Computed values

Task: estimate the r²SCAN result for Re replacing Si at the 90° Lomer dislocation in silicon (Si) (Fd-3m, #227) (Burgers vector 1/2⟨110⟩, line along ⟨110⟩, glide plane (001), core structure: 5/7 ring, one defect per 15.4 Å of line) (remark: the crystal between the cell's cores is strongly sheared).
Answer: dNN(Re), bulk, q = -1 2.34 Å and q_Löwdin(Re), bulk, defect charge -1 0.06 e

Q: What does HISS + one-dimensional multiphonon theory with HSE06 coupling give for the V_{O}–Si_{Hf} pair in m-hafnium oxide (O site, CN = 3 (Hf), d_avg = 2.08 Å, M = 1 μB (q = -1), 0 μB (q = -2)) (remark: such values missed their lab check badly, and real capture can be far faster)?
A: The direct NMP electron capture cross section, 300 K, charge state -1 is 1.9e-17 cm².